Computed values

monoclinic hafnium(IV) oxide [P2_1/c, No. 14], selenium replacing oxygen, charge +3, spin 1/2, on the O site with 3 Hf at a mean 2.08 Å, about C1 symmetry, nucleus: O with 1 Se at 1.93 Å and 3 Hf at 2.17 to 2.30 Å, 1.93 Å from the atom with the most spin / r²SCAN on HSE06 geometries (remark: this charge is never the stable one; in a test radical the isotropic part was over 25% off the all-electron value) / ¹⁷O A_iso -37.2 MHz / ¹⁷O anisotropic HFCC A_aniso (A∥ = A_iso + 2A_aniso) -24.7 MHz